First-principles data

Within SevenNet-l3i5 (machine-learned potential), HfPdCu (space group No. 107) (ε_biax = -1.5% in the (110) plane) is found to have an average volume per atom of 15.7 Å³ per atom.